[PBEsol + Boltzmann transport with a constant mean free path] tetragonal Mo₅Si₃ (space group I4/mcm), structure optimized with r2SCAN (remark: the same calculation in r2SCAN missed its lab check): ordinary RH at 295 K (H ∥ a, low-field limit, negative if electron-like) = -3.08 ×10⁻¹⁰ m³/C, RH (ordinary, B → 0, B ∥ c, T = 295 K, negative if electron-like) = -0.097 ×10⁻¹⁰ m³/C, ordinary Hall effect (OHE) coefficient averaged over orientations at 295 K (weak field, negative for electrons) = -2.08 ×10⁻¹⁰ m³/C
[HSE06 + Boltzmann transport with a constant mean free path] SrZn5 (space group Pnma), r2SCAN structure, axes b < c < a (remark: the same calculation in r2SCAN missed its lab check; a component's sign depends on the scattering that is assumed): ordinary RH at 295 K (H ∥ a, low-field limit, negative if electron-like) = 4.31 ×10⁻¹⁰ m³/C, ordinary RH at 295 K (H ∥ b, low-field limit, negative if electron-like) = 3.15 ×10⁻¹⁰ m³/C, RH (ordinary, B → 0, B ∥ c, T = 295 K, negative if electron-like) = 4.95 ×10⁻¹⁰ m³/C, ordinary Hall effect (OHE) coefficient averaged over orientations at 295 K (weak field, negative for electrons) = 4.14 ×10⁻¹⁰ m³/C
[r²SCAN + Boltzmann transport with a constant relaxation time] ScPdGe (space group P6̄2m), structure optimized with r2SCAN (remark: this method missed its lab check on Hall coefficients for a constant mean free path): ordinary RH at 295 K (H ∥ a, low-field limit, negative if electron-like) = 1.46 ×10⁻¹⁰ m³/C, RH (ordinary, B → 0, B ∥ c, T = 295 K, negative if electron-like) = 0.386 ×10⁻¹⁰ m³/C, ordinary Hall effect (OHE) coefficient averaged over orientations at 295 K (weak field, negative for electrons) = 1.10 ×10⁻¹⁰ m³/C
[HSE06 + Boltzmann transport with a constant relaxation time] La₃Tl₅ (space group Cmcm), r2SCAN cell and atomic positions, with c > a > b (remark: the same calculation in r2SCAN missed its lab check on Hall coefficients for a constant mean free path): ordinary RH at 295 K (H ∥ a, low-field limit, negative if electron-like) = -3.37 ×10⁻¹⁰ m³/C, ordinary RH at 295 K (H ∥ b, low-field limit, negative if electron-like) = -6.46 ×10⁻¹⁰ m³/C, RH (ordinary, B → 0, B ∥ c, T = 295 K, negative if electron-like) = -8.23 ×10⁻¹⁰ m³/C, ordinary Hall effect (OHE) coefficient averaged over orientations at 295 K (weak field, negative for electrons) = -6.02 ×10⁻¹⁰ m³/C
[HSE06 + Boltzmann transport with a constant relaxation time] Li₂PdH₂ (space group I4/mmm), structure optimized with r2SCAN (remark: the same calculation in r2SCAN missed its lab check on Hall coefficients for a constant mean free path; so anisotropic that a polycrystal's value can lie far from the mean): ordinary RH at 295 K (H ∥ a, low-field limit, negative if electron-like) = -4.06 ×10⁻¹⁰ m³/C, RH (ordinary, B → 0, B ∥ c, T = 295 K, negative if electron-like) = -3.63 ×10⁻¹⁰ m³/C, ordinary Hall effect (OHE) coefficient averaged over orientations at 295 K (weak field, negative for electrons) = -3.92 ×10⁻¹⁰ m³/C
[r²SCAN + Boltzmann transport with a constant mean free path] LaPdSn2 (space group Cmcm), r2SCAN structure, axes a < c < b (remark: this method missed its lab check; a component's sign depends on the scattering that is assumed; so anisotropic that a polycrystal's value can lie far from the mean): ordinary RH at 295 K (H ∥ a, low-field limit, negative if electron-like) = 7.59 ×10⁻¹⁰ m³/C, ordinary RH at 295 K (H ∥ b, low-field limit, negative if electron-like) = 1.62 ×10⁻¹⁰ m³/C, RH (ordinary, B → 0, B ∥ c, T = 295 K, negative if electron-like) = -0.172 ×10⁻¹⁰ m³/C, ordinary Hall effect (OHE) coefficient averaged over orientations at 295 K (weak field, negative for electrons) = 3.01 ×10⁻¹⁰ m³/C
[r²SCAN + SOC + Boltzmann transport with a constant mean free path] Li4Sr3Sb4 (space group Immm), r2SCAN structure, axes a < b < c (remark: the same calculation in r2SCAN missed its lab check; without dispersion, so weakly bound layers or chains may lie too far apart; a component's sign depends on the scattering that is assumed; so anisotropic that a polycrystal's value can lie far from the mean): ordinary RH at 295 K (H ∥ a, low-field limit, negative if electron-like) = 70.6 ×10⁻¹⁰ m³/C, ordinary RH at 295 K (H ∥ b, low-field limit, negative if electron-like) = 267 ×10⁻¹⁰ m³/C, RH (ordinary, B → 0, B ∥ c, T = 295 K, negative if electron-like) = 7.54 ×10⁻¹⁰ m³/C, ordinary Hall effect (OHE) coefficient averaged over orientations at 295 K (weak field, negative for electrons) = 115 ×10⁻¹⁰ m³/C
[r²SCAN + Boltzmann transport with a constant relaxation time] Ba2BiSb2 (space group Immm), r2SCAN structure, axes a < b < c (remark: this method missed its lab check on Hall coefficients for a constant mean free path; without dispersion, so weakly bound layers or chains may lie too far apart; a component's sign depends on the scattering that is assumed; so anisotropic that a polycrystal's value can lie far from the mean): ordinary RH at 295 K (H ∥ a, low-field limit, negative if electron-like) = -3.57 ×10⁻¹⁰ m³/C, ordinary RH at 295 K (H ∥ b, low-field limit, negative if electron-like) = 13.9 ×10⁻¹⁰ m³/C, RH (ordinary, B → 0, B ∥ c, T = 295 K, negative if electron-like) = 7.06 ×10⁻¹⁰ m³/C, ordinary Hall effect (OHE) coefficient averaged over orientations at 295 K (weak field, negative for electrons) = 5.79 ×10⁻¹⁰ m³/C
[r²SCAN + Boltzmann transport with a constant relaxation time] LuNiGe (space group Pnma), r2SCAN cell and atomic positions, with c > a > b (remark: this method missed its lab check on Hall coefficients for a constant mean free path; so anisotropic that a polycrystal's value can lie far from the mean): ordinary RH at 295 K (H ∥ a, low-field limit, negative if electron-like) = 5.98 ×10⁻¹⁰ m³/C, ordinary RH at 295 K (H ∥ b, low-field limit, negative if electron-like) = 0.604 ×10⁻¹⁰ m³/C, RH (ordinary, B → 0, B ∥ c, T = 295 K, negative if electron-like) = 2.83 ×10⁻¹⁰ m³/C, ordinary Hall effect (OHE) coefficient averaged over orientations at 295 K (weak field, negative for electrons) = 3.14 ×10⁻¹⁰ m³/C
[r²SCAN + Boltzmann transport with a constant mean free path] Cu3P (space group P63cm), r2SCAN structure (remark: this method missed its lab check; a component's sign depends on the scattering that is assumed): ordinary RH at 295 K (H ∥ a, low-field limit, negative if electron-like) = 32.9 ×10⁻¹⁰ m³/C, RH (ordinary, B → 0, B ∥ c, T = 295 K, negative if electron-like) = 115 ×10⁻¹⁰ m³/C, ordinary Hall effect (OHE) coefficient averaged over orientations at 295 K (weak field, negative for electrons) = 60.3 ×10⁻¹⁰ m³/C
[r²SCAN + SOC + Boltzmann transport with a constant relaxation time] Ta₂V₃Si (space group P6₃/mmc), structure optimized with r2SCAN (remark: the same calculation in r2SCAN missed its lab check on Hall coefficients for a constant mean free path): ordinary RH at 295 K (H ∥ a, low-field limit, negative if electron-like) = 3.92 ×10⁻¹⁰ m³/C, RH (ordinary, B → 0, B ∥ c, T = 295 K, negative if electron-like) = -1.19 ×10⁻¹⁰ m³/C, ordinary Hall effect (OHE) coefficient averaged over orientations at 295 K (weak field, negative for electrons) = 2.21 ×10⁻¹⁰ m³/C
[PBEsol + Boltzmann transport with a constant relaxation time] ZrCo₆Ge₆ (space group P6/mmm), structure optimized with r2SCAN (remark: the same calculation in r2SCAN missed its lab check on Hall coefficients for a constant mean free path; so anisotropic that a polycrystal's value can lie far from the mean): ordinary RH at 295 K (H ∥ a, low-field limit, negative if electron-like) = 2.19 ×10⁻¹⁰ m³/C, RH (ordinary, B → 0, B ∥ c, T = 295 K, negative if electron-like) = 5.91 ×10⁻¹⁰ m³/C, ordinary Hall effect (OHE) coefficient averaged over orientations at 295 K (weak field, negative for electrons) = 3.43 ×10⁻¹⁰ m³/C
[PBEsol + Boltzmann transport with a constant relaxation time] Zr₂Cd (space group I4/mmm), structure optimized with r2SCAN (remark: the same calculation in r2SCAN missed its lab check on Hall coefficients for a constant mean free path; a component's sign depends on the scattering that is assumed): ordinary RH at 295 K (H ∥ a, low-field limit, negative if electron-like) = 6.32 ×10⁻¹⁰ m³/C, RH (ordinary, B → 0, B ∥ c, T = 295 K, negative if electron-like) = -0.742 ×10⁻¹⁰ m³/C, ordinary Hall effect (OHE) coefficient averaged over orientations at 295 K (weak field, negative for electrons) = 3.97 ×10⁻¹⁰ m³/C
[HSE06 + Boltzmann transport with a constant mean free path] LaRh₂Ge₂ (space group I4/mmm), structure optimized with r2SCAN (remark: the same calculation in r2SCAN missed its lab check; a component's sign depends on the scattering that is assumed; so anisotropic that a polycrystal's value can lie far from the mean): ordinary RH at 295 K (H ∥ a, low-field limit, negative if electron-like) = 4.18 ×10⁻¹⁰ m³/C, RH (ordinary, B → 0, B ∥ c, T = 295 K, negative if electron-like) = -2.37 ×10⁻¹⁰ m³/C, ordinary Hall effect (OHE) coefficient averaged over orientations at 295 K (weak field, negative for electrons) = 2.00 ×10⁻¹⁰ m³/C
[HSE06 + Boltzmann transport with a constant relaxation time] Ca₄In₂N (space group I4₁/amd), structure optimized with r2SCAN (remark: the same calculation in r2SCAN missed its lab check on Hall coefficients for a constant mean free path; so anisotropic that a polycrystal's value can lie far from the mean): ordinary RH at 295 K (H ∥ a, low-field limit, negative if electron-like) = 11.2 ×10⁻¹⁰ m³/C, RH (ordinary, B → 0, B ∥ c, T = 295 K, negative if electron-like) = 3.91 ×10⁻¹⁰ m³/C, ordinary Hall effect (OHE) coefficient averaged over orientations at 295 K (weak field, negative for electrons) = 8.75 ×10⁻¹⁰ m³/C
[HSE06 + Boltzmann transport with a constant mean free path] Sc₄NCl₆ (space group Pbam), r2SCAN-relaxed structure, c < a < b (remark: the same calculation in r2SCAN missed its lab check; so anisotropic that a polycrystal's value can lie far from the mean; numerically unsure, as it hardly conducts in one direction): ordinary RH at 295 K (H ∥ a, low-field limit, negative if electron-like) = -29.5 ×10⁻¹⁰ m³/C, ordinary RH at 295 K (H ∥ b, low-field limit, negative if electron-like) = -30.0 ×10⁻¹⁰ m³/C, RH (ordinary, B → 0, B ∥ c, T = 295 K, negative if electron-like) = 108 ×10⁻¹⁰ m³/C, ordinary Hall effect (OHE) coefficient averaged over orientations at 295 K (weak field, negative for electrons) = 16.3 ×10⁻¹⁰ m³/C
[r²SCAN + SOC + Boltzmann transport with a constant mean free path] SnMo₆Se₈ Chevrel phase, structure optimized with r2SCAN (remark: the same calculation in r2SCAN missed its lab check; the mean Hall coefficient's sign depends on the scattering that is assumed): ordinary RH at 295 K (H ∥ a, low-field limit, negative if electron-like) = 5.78 ×10⁻¹⁰ m³/C, RH (ordinary, B → 0, B ∥ c, T = 295 K, negative if electron-like) = -2.87 ×10⁻¹⁰ m³/C, ordinary Hall effect (OHE) coefficient averaged over orientations at 295 K (weak field, negative for electrons) = 2.90 ×10⁻¹⁰ m³/C
[HSE06 + Boltzmann transport with a constant relaxation time] K₂SnBi (space group Pbcm), r2SCAN-relaxed structure, c < a < b (remark: the same calculation in r2SCAN missed its lab check on Hall coefficients for a constant mean free path; without dispersion, so weakly bound layers or chains may lie too far apart; this method found a gap on its coarse mesh, which may be false; a component's sign depends on the scattering that is assumed; so anisotropic that a polycrystal's value can lie far from the mean; numerically unsure, as it hardly conducts in one direction): ordinary RH at 295 K (H ∥ a, low-field limit, negative if electron-like) = -18.2 ×10⁻¹⁰ m³/C, ordinary RH at 295 K (H ∥ b, low-field limit, negative if electron-like) = 22.8 ×10⁻¹⁰ m³/C, RH (ordinary, B → 0, B ∥ c, T = 295 K, negative if electron-like) = -300 ×10⁻¹⁰ m³/C, ordinary Hall effect (OHE) coefficient averaged over orientations at 295 K (weak field, negative for electrons) = -98.4 ×10⁻¹⁰ m³/C
[r²SCAN + SOC + Boltzmann transport with a constant mean free path] TaH₂ (space group Fm3̄m), structure optimized with r2SCAN (remark: the same calculation in r2SCAN missed its lab check): low-field ordinary Hall constant at 295 K (positive if hole-like) = -1.69 ×10⁻¹⁰ m³/C
[r²SCAN + SOC + Boltzmann transport with a constant mean free path] SrPtIn4 (space group Cmcm), r2SCAN structure, axes a < c < b (remark: the same calculation in r2SCAN missed its lab check; a component's sign depends on the scattering that is assumed): ordinary RH at 295 K (H ∥ a, low-field limit, negative if electron-like) = -0.624 ×10⁻¹⁰ m³/C, ordinary RH at 295 K (H ∥ b, low-field limit, negative if electron-like) = -0.036 ×10⁻¹⁰ m³/C, RH (ordinary, B → 0, B ∥ c, T = 295 K, negative if electron-like) = 2.00 ×10⁻¹⁰ m³/C, ordinary Hall effect (OHE) coefficient averaged over orientations at 295 K (weak field, negative for electrons) = 0.446 ×10⁻¹⁰ m³/C
[LAK + Boltzmann transport with a constant relaxation time] Pd₃Bi₂Se₂ (space group C2/m), r2SCAN-relaxed structure, c < b < a (remark: the same calculation in r2SCAN missed its lab check on Hall coefficients for a constant mean free path; the mean Hall coefficient's sign depends on the scattering that is assumed): ordinary Hall effect (OHE) coefficient averaged over orientations at 295 K (weak field, negative for electrons) = 2.92 ×10⁻¹⁰ m³/C
[PBEsol + Boltzmann transport with electron-phonon scattering] bcc W (remark: the same calculation in r2SCAN missed its lab check on Hall coefficients for a constant mean free path): low-field ordinary Hall constant at 295 K (positive if hole-like) = 1.52 ×10⁻¹⁰ m³/C, 295 K carrier Hall mobility (phonon scattering only) = 30 cm2/V·s
[r²SCAN + Boltzmann transport with a constant relaxation time] Pt₃Sb (space group I4/mmm), structure optimized with r2SCAN (remark: this method missed its lab check on Hall coefficients for a constant mean free path; so anisotropic that a polycrystal's value can lie far from the mean): ordinary RH at 295 K (H ∥ a, low-field limit, negative if electron-like) = 21.0 ×10⁻¹⁰ m³/C, RH (ordinary, B → 0, B ∥ c, T = 295 K, negative if electron-like) = 17.6 ×10⁻¹⁰ m³/C, ordinary Hall effect (OHE) coefficient averaged over orientations at 295 K (weak field, negative for electrons) = 19.9 ×10⁻¹⁰ m³/C
[LAK + Boltzmann transport with a constant relaxation time] LaMg₂Pd (space group Cmcm), after r2SCAN structural relaxation, unit cell with a < c < b (remark: the same calculation in r2SCAN missed its lab check on Hall coefficients for a constant mean free path; the mean Hall coefficient's sign depends on the scattering that is assumed; so anisotropic that a polycrystal's value can lie far from the mean): ordinary RH at 295 K (H ∥ a, low-field limit, negative if electron-like) = 0.291 ×10⁻¹⁰ m³/C, ordinary RH at 295 K (H ∥ b, low-field limit, negative if electron-like) = -3.85 ×10⁻¹⁰ m³/C, RH (ordinary, B → 0, B ∥ c, T = 295 K, negative if electron-like) = -7.75 ×10⁻¹⁰ m³/C, ordinary Hall effect (OHE) coefficient averaged over orientations at 295 K (weak field, negative for electrons) = -3.77 ×10⁻¹⁰ m³/C